Simulation summary

Formula, Case, Theory, Remark, "Hf 4f7/2 binding energy (referenced to the vacuum level of the adsorbate-free surface, calibrated to one measured line) [eV]"
bare monoclinic HfO2(-111), "surface Hf atom (bonded to 6 O, and to F of the adsorbate; 1.0 Å below the adsorbate-free surface's top heavy atom; one of 3 alike) beside reacted NF3 (split into NO (with O from the slab, with no bond to the surface) and 3 × F (on Hf)), coverage 0.76 per nm²", r2SCAN ΔSCF on r2SCAN+rVV10 geometries, "its lab check passed, but had no case like this; its calibration, in a metal, may not carry over; other products may be lower; less sure for a transition metal in a compound", 21.74
amorphous SiO2 with 4.1 OH groups/nm², "Hf atom (in C5H5Hf; bonded to 5 C, and to 3 O of the surface) of the adsorbed product of the step O-H* + (O)2Hf(C5H5)(NMe2)* → (O)3Hf(C5H5)* + HNMe2 (earlier: HfCp(NMe2)3 binds at O-H and loses NMe2 as HNMe2, then the grafted group loses NMe2 as HNMe2 to another O-H), coverage 0.69 per nm²", PBEsol ΔSCF on r2SCAN+rVV10 geometries, "its lab check passed, but had no case like this; one small patch, and a learned potential made the glass; the surface is metastable, as it has a lower form; its calibration, in a metal, may not carry over; the product may have lower forms; less sure for a transition metal in a compound", 22.42